hydroxylated α-quartz SiO2(0001) with 9.7 geminal silanols per nm², etch step (*O)2SiF(OH) + HCl(g) → (*O)SiClF(OH) + *OH (HCl breaking the Si-O back bond), 1.44 nm² cell
functional: r2SCAN+rVV10
remark: this method missed its lab check on barriers; a higher saddle may lie on the way; the saddle covers only part of the step
activation barrier (from the adsorbed state): 1.70 eV
transition-state energy (relative to the separated reactants): 1.39 eV
reverse barrier: 0.66 eV
overall barrier (largest rise from any state to a later one): 1.70 eV

a single Mn adatom on Si(111), with one H on each top Si atom
functional: r2SCAN+rVV10
remark: this method missed its lab check on metal adatoms; the adatom is metastable, as it's lower once it enters or rearranges the surface
adsorption energy from the free atom (negative if bound): -0.774 eV

a-InGaZnO4 (low density, 5.24 g/cc), O atom (neighbours Ga at 2.00 Å (which has 5 O), Ga at 2.02 Å (4 O), In at 2.25 Å (4 O), In at 2.27 Å (3 O); 3.01 Å from the defect) at an O vacancy holding one H (charge 0; as H on metal; the missing O was bonded to 2 In and 2 Zn; nearest metals In at 1.8 Å, In at 2.2 Å, Zn at 2.3 Å, Zn at 2.5 Å and Ga at 4.0 Å)
functional: LAK on r2SCAN geometries
remark: not checked against measurements; a learned potential made the glass; this form is never the stable one in HSE06
isotropic ¹⁷O hyperfine coupling: -140 MHz
principal ¹⁷O hyperfine value (smallest in size): -124 MHz
principal ¹⁷O hyperfine value (middle in size): -124 MHz
principal ¹⁷O hyperfine value (largest in size): -172 MHz

a-HfO2 (6.7 OH/nm²), MoF6 adsorbed, 1.19 nm² cell
functional: r2SCAN+rVV10
remark: not checked against measurements; includes a rearrangement of the surface; one patch of a glass that a learned potential made
molecular adsorption energy (negative if bound): -2.63 eV

initially clean m-ZrO2(-111) with an adsorbed HBr density of 10.5 × 10¹⁴ cm⁻², 1.33 nm² cell
functional: r2SCAN+rVV10
remark: a rebuilt layer, which a real surface needn't reach
number of broken back bonds in the cell: 17

Mo(110) (clean surface), reaction Mo(NMe2)4 → Mo(NMe2)3* + NMe2* (Mo(NMe2)4 = tetrakis(dimethylamido)molybdenum) at a full inhibitor layer of acetylacetone (enol) (bound by Hacac → C5H7O2* + ½ H2; 3.3 per nm²), less one molecule per cell,, 1.54 nm² cell, gas at 10 Pa
functional: transition-state theory on r2SCAN+rVV10
remark: not checked against measurements; a product has no bond to the surface, and might desorb; a structure isn't fully relaxed; from a constrained structure, not a true saddle; the product can fall back, so it assumes a further step that takes 1 s; with estimated vibrations
log10 of the net rate per site in s⁻¹, ignoring competing reactions (150 °C): -15.7
log10 of the net rate per site in s⁻¹, ignoring competing reactions (250 °C): -16.0
log10 of the net rate per site in s⁻¹, ignoring competing reactions (350 °C): -16.2

gas-phase reaction GeCl4(SMe2) → GeCl4 + Me2S
functional: ωB97M-V//PBE0-D3(BJ)
remark: not checked against measurements; a ligand is only loosely held
bond dissociation enthalpy at 298 K: 14.6 kJ/mol
Gibbs energy of reaction at 298 K and 1 bar: -24 kJ/mol
Gibbs energy of reaction at 500 K and 1 bar: -54 kJ/mol
Gibbs energy of reaction at 700 K and 1 bar: -85 kJ/mol